{"formula": "C", "sg": "Fd-3m", "case": "F on C's site, charge -2, C1 symmetry", "xc": "r²SCAN", "bond length F-C (at the defect) [Å]": 1.305, "net spin moment [μB]": 1}
{"formula": "bare AlN(101̄0) surface", "case": "F atom (bonded to C; one of 2 alike) of intact adsorbed CF2, surface concentration Γ = 1.08 nm⁻²", "xc": "r2SCAN+rVV10", "remark": "at best metastable, as a reacted form is lower", "bond length F-C [Å]": 1.39, "height above the adsorbate-free surface's top heavy atom [Å]": 2.0}